Calculated properties

G0W0@r²SCAN (with r²SCAN's spin-orbit coupling added) gives YAG (Y₃Al₅O₁₂) (Ia3̄d, #230) a calculated min. direct gap (G0W0, incl. SOC) of 7.41 eV and a calculated energy difference between the lowest direct and fundamental quasiparticle gaps (G₀W₀ including spin–orbit coupling) of 0.00 eV.

G0W0@r²SCAN (with r²SCAN's spin-orbit coupling added) predicts that ordered MgTe₀.₂₅Se₀.₇₅ (R3m, #160) has a calculated min. direct gap (G0W0, incl. SOC) of 3.12 eV and a calculated energy difference between the lowest direct and fundamental quasiparticle gaps (G₀W₀ including spin–orbit coupling) of 0.00 eV.